Computed values

formula	space group	theory	result
CaGeSeO6	P312	r²SCAN shifted to the HSE06 gap	ordinary refractive index at 589 nm 1.87; refractive index for 589 nm light polarised parallel to the c-axis 1.81
C7H4IN	P2_1/c	r²SCAN+rVV10 shifted to the HSE06 gap	refractive index nb at 589 nm 1.81; index of refraction at 589 nm along a principal axis tilted 41° from a 1.93; n at 589 nm along the indicatrix axis 24° from the crystallographic c axis 2.10
Cs3ScPu2Te6	C2/m	r²SCAN+rVV10 shifted to the HSE06 gap	589 nm index of refraction with vibration direction nearly normal to (001) 2.47; refractive index nb at 589 nm 2.81; index of refraction at 589 nm along a principal axis tilted 4° from a 2.88
PdPtCl6	C2/m	r²SCAN+rVV10 shifted to the HSE06 gap	refractive index for 589 nm light polarised parallel to the c-axis 2.69; refractive index nb at 589 nm 3.01; refractive index n at 589 nm for polarisation normal to (100) 3.57
AgCuSe (copper silver selenide)	Pnma	r²SCAN shifted to the HSE06 gap	index of refraction along a at a wavelength of 589 nm 3.52; refractive index nb at 589 nm 3.70; refractive index for 589 nm light polarised parallel to the c-axis 3.61
PbIn2CrF8	P-1	r²SCAN+U shifted to the HSE06 gap	index of refraction at 589 nm along a principal axis tilted 37° from a 1.71; principal refractive index at 589 nm (39° from b) 1.73; refractive index for 589 nm light polarised parallel to the c-axis 1.91
NpBr2F	R3m	r²SCAN+rVV10 shifted to the HSE06 gap	ordinary refractive index at 589 nm 1.97; refractive index for 589 nm light polarised parallel to the c-axis 1.95
Ba3MnGe2O8	P-3m1	r²SCAN+U shifted to the HSE06 gap	ordinary refractive index at 589 nm 1.87; refractive index for 589 nm light polarised parallel to the c-axis 1.93
Bi2CuSbS5	Cmc2_1	r²SCAN shifted to the HSE06 gap	index of refraction along a at a wavelength of 589 nm 4.98; refractive index nb at 589 nm 4.18; refractive index for 589 nm light polarised parallel to the c-axis 4.13
KTl3Cr2O8	P-3m1	r²SCAN shifted to the HSE06 gap	ordinary refractive index at 589 nm 2.26; refractive index for 589 nm light polarised parallel to the c-axis 2.23
Li3LuI6	C2	r²SCAN shifted to the HSE06 gap + SOC	589 nm index of refraction with vibration direction nearly normal to (001) 2.10; index of refraction at 589 nm along a principal axis tilted 9° from a 2.11; refractive index nb at 589 nm 2.11
K6Fe2O5	Cm	r²SCAN+U shifted to the HSE06 gap	refractive index nb at 589 nm 1.80; index of refraction at 589 nm along a principal axis tilted 40° from a 1.83; n at 589 nm along the indicatrix axis 38° from the crystallographic c axis 1.87